Computed values

According to r2SCAN, the (110) surface of Hf2TaC3 in I4/mmm has an E_vac − EF of 3.50 eV.
According to r2SCAN, the (110) Pd4Pb surface in I4/m, tetragonal has an E_vac − EF of 4.47 eV.
At the r2SCAN level, the (331) surface of TiW3 in Fm-3m shows an E_vac − EF of 4.36 eV.
At the optB86b-vdW level, the (10-2) BiTeSe4 surface in P2/m, monoclinic shows an E_vac − EF of 5.16 eV.
At the r2SCAN level, the (112) ZrCoGe surface in Pnma, orthorhombic shows an E_vac − EF of 4.13 eV.
At the r2SCAN level, the (10-1) OsSi2 surface in C2/m, monoclinic shows an E_vac − EF of 4.82 eV.
According to r2SCAN, the (10-12) surface of Sc2Re3Os in P63/mmc has an E_vac − EF of 3.92 eV.
At the r2SCAN level, the (10-14) surface of TiBeC in P63/mmc shows an E_vac − EF of 4.30 eV.
According to r2SCAN+rVV10, the (112) Ca5Ag2Sb surface in I4/mcm, tetragonal has an E_vac − EF of 2.76 eV.
At the PBEsol level, the (001) surface of MgSiTe3 in P-1 shows an E_vac − EF of 5.57 eV.
According to r2SCAN, the (20-1) NbAs2 surface in C2/m, monoclinic has an E_vac − EF of 4.99 eV.
According to r2SCAN+D4, the (110) ErCl2 surface in F-43m, cubic has an E_vac − EF of 2.72 eV.
According to r2SCAN, the (110) Nb3Al2C2 surface in I4/mmm, tetragonal has an E_vac − EF of 3.72 eV.
According to r2SCAN, the (001) Fe2Al3 surface in I4/mmm, tetragonal has an E_vac − EF of 3.28 eV.
According to r2SCAN, the (130) Hf3Ge surface in I-4, tetragonal has an E_vac − EF of 3.61 eV.
According to r2SCAN, the (0001) surface of Ni3Ga2Ge in P-6m2 (another cut, no spin) has an E_vac − EF of 4.66 eV.
At the r2SCAN level, the (10-17) Ti2P3 surface in R-3m, rhombohedral shows an E_vac − EF of 4.77 eV.
According to r2SCAN+rVV10, the (0001) Sc18Sn4N17 surface in P-3m1, trigonal has an E_vac − EF of 3.78 eV.
At the PBEsol level, the (0001) Ti2Al2N surface in P-3m1, trigonal shows an E_vac − EF of 4.09 eV.
According to r2SCAN, the (001) surface of Lu2Ru in I4/mmm has an E_vac − EF of 3.25 eV.
At the r2SCAN+rVV10 level, the (101) TiVO4 surface in Pmma, orthorhombic shows an E_vac − EF of 5.39 eV.
At the r2SCAN level, the (210) Mo3Ru surface in Pm-3n, cubic shows an E_vac − EF of 4.43 eV.
At the r2SCAN level, the (011) Ta2NiRhBe2 surface in Cmcm, orthorhombic (treated as non-magnetic) shows an E_vac − EF of 4.05 eV.
At the r2SCAN+rVV10 level, the (101) KLa3Te4 surface in I4/mmm, tetragonal shows an E_vac − EF of 2.60 eV.
At the r2SCAN level, the (110) surface of Zr6Pd2Hg in I4/mmm shows an E_vac − EF of 3.84 eV.
According to r2SCAN, the (001) NbAlSb surface in P4/nmm, tetragonal has an E_vac − EF of 4.50 eV.
At the r2SCAN level, the (0001) Hf2Zr2Pb2C3 surface in P-3m1, trigonal shows an E_vac − EF of 4.84 eV.
According to r2SCAN+rVV10, the (001) surface of Pt6Si in P4/mmm has an E_vac − EF of 5.28 eV.
At the r2SCAN level, the (110) surface of Fe3NiAl4 in P4/mmm shows an E_vac − EF of 4.54 eV.
At the r2SCAN level, the (102) surface of NiCu4Ge in P4/nmm shows an E_vac − EF of 4.50 eV.
At the r2SCAN level, the (0001) SrNi7Al8 surface in P63/mmc, hexagonal (treated as non-magnetic) shows an E_vac − EF of 2.31 eV.
According to r2SCAN, the (10-10) Ta4AlC3 MAX phase surface has an E_vac − EF of 3.79 eV.